ScTi3 intermetallic, (001) slab, approximately 9 Å in thickness, {0001}-oriented in the parent hexagonal frame, lanthanum in place of the outermost scandium by DFT-r2SCAN → DOS near EF (about ±0.2 eV) 1.064 states/eV per atom
ZrTa3Al2C2 (zirconium tantalum aluminum carbide) in No. 156, (11-20) facet, 6.2 Å thick layer by r²SCAN+SOC → DOS near EF (about ±0.2 eV) 0.536 states/eV per atom
Au2SnSb (gold tin antimonide) in No. 160 by DFT-r2SCAN → DOS near EF (about ±0.2 eV) 0.434 states/eV per atom, average Fermi velocity 9.830 10⁵ m/s
SrAu2ZnSn intermetallic in No. 119, (100) facet, 8.8 Å thick layer by HISS → DOS near EF (about ±0.2 eV) 0.332 states/eV per atom
La2PtAs2 (lanthanum platinum arsenide) in No. 194, (10-10) facet, 15.0 Å thick layer by GAM → DOS near EF (about ±0.2 eV) 0.335 states/eV per atom
InAl5 intermetallic in No. 123, (110) facet, 6.3 Å thick layer by DFT (LDA) (remark: doubtful) → DOS near EF (about ±0.2 eV) 0.445 states/eV per atom
Pd2Cu in I4/mmm, (101) surface, 13.2 Å film by DFT-PBEsol → DOS near EF (about ±0.2 eV) 1.298 states/eV per atom
Sc5Ag4In intermetallic in No. 123 by DFT (LDA) → DOS near EF (about ±0.2 eV) 0.889 states/eV per atom